Simulation summary

compound  space group  case  functional  remark  result
Sc4Ag2InAl  #166  (10-10) slab, 5.6 Å film  DFT (r2SCAN)  -  density of states within about 0.2 eV of the Fermi energy 0.839 states/eV per atom
Mo3Cr  #123  (110) slab, 4.3 Å film  vdW-DF3-opt2  doubtful  density of states within about 0.2 eV of the Fermi energy 1.184 states/eV per atom
NbWGe4  #12  (110) slab, 12.4 Å film  DFT (r2SCAN)  -  density of states within about 0.2 eV of the Fermi energy 0.438 states/eV per atom
YSc2Ir3  #123  (110) slab, 9.2 Å film  DFT-PBEsol  doubtful  density of states within about 0.2 eV of the Fermi energy 0.654 states/eV per atom
Ca3YHf2As6  #12  (010) slab, 5.9 Å film  DFT (r2SCAN)  -  density of states within about 0.2 eV of the Fermi energy 0.442 states/eV per atom
Ru4Ni  #71  (110) slab, 8.6 Å film  SOGGA  -  density of states within about 0.2 eV of the Fermi energy 1.424 states/eV per atom
TiMoC  #160  (11-20) slab, 7.5 Å film  DFT (LDA)  doubtful: the cells may differ in a second way, such as a distortion that only some of them made, so their differences needn't come from the stated change  density of states within about 0.2 eV of the Fermi energy 0.859 states/eV per atom
CaSc4Zn5  #123  -  mBEEF  -  density of states within about 0.2 eV of the Fermi energy 0.722 states/eV per atom
HfCo2P2  #164  (10-11) slab, 13.9 Å film  vdW-DF-cx  -  density of states within about 0.2 eV of the Fermi energy 0.900 states/eV per atom
Au5Ag4Ge  #123  (101) slab, 11.4 Å film  r2SCAN+rVV10  -  density of states within about 0.2 eV of the Fermi energy 0.316 states/eV per atom
Pt  #139  (110) slab, 16.6 Å film  DFT-PBEsol  -  density of states within about 0.2 eV of the Fermi energy 1.182 states/eV per atom
CuAuSn  F-43m  (110) surface, 6.4 Å film  DFT-PBEsol  doubtful  density of states within about 0.2 eV of the Fermi energy 0.388 states/eV per atom
Ti2RuRh  #225  (110) slab, 8.6 Å film  vdW-DF3-opt1  -  density of states within about 0.2 eV of the Fermi energy 0.686 states/eV per atom
Ti3Ni  -  (001) surface slab, about 8 Å thick, with Pt for the outermost Ni  DFT (r2SCAN)  -  density of states within about 0.2 eV of the Fermi energy 0.966 states/eV per atom; spin polarization near EF 24.04 %; maximum local spin moment 0.933 μ_B
Ti3TaIn2  P4/mmm  -  hybrid DFT (HSE06)  -  density of states within about 0.2 eV of the Fermi energy 0.349 states/eV per atom
Hf4NiSi  #124  (101) slab, 6.0 Å film  DFT-PBEsol  -  density of states within about 0.2 eV of the Fermi energy 1.082 states/eV per atom
Pd2Al  #62  (001) slab, 15.6 Å film  DFT (r2SCAN)  -  density of states within about 0.2 eV of the Fermi energy 0.384 states/eV per atom
AgCu5  #65  -  DFT (r2SCAN)  -  density of states within about 0.2 eV of the Fermi energy 0.285 states/eV per atom
Au3Ag8  #12  (100) slab, 4.4 Å film  hybrid DFT (HSE06)  doubtful  density of states within about 0.2 eV of the Fermi energy 0.275 states/eV per atom
NbW  Amm2  (010) surface, 11.2 Å film  HSE12s  doubtful  density of states within about 0.2 eV of the Fermi energy 0.799 states/eV per atom
V4Ru4Ir5  I4/m  (100) surface, 9.7 Å film  r2SCAN+SOC  -  density of states within about 0.2 eV of the Fermi energy 0.939 states/eV per atom
CoCu3Al6  P3m1  (11-20) surface, 6.1 Å film  hybrid DFT (HSE06)  -  density of states within about 0.2 eV of the Fermi energy 0.305 states/eV per atom
Sr2Pd2Ga  #43  (100) slab, 5.1 Å film  DFT (r2SCAN)  -  density of states within about 0.2 eV of the Fermi energy 0.592 states/eV per atom
YPt2Ga  #194  -  DFT (r2SCAN)  -  density of states within about 0.2 eV of the Fermi energy 0.497 states/eV per atom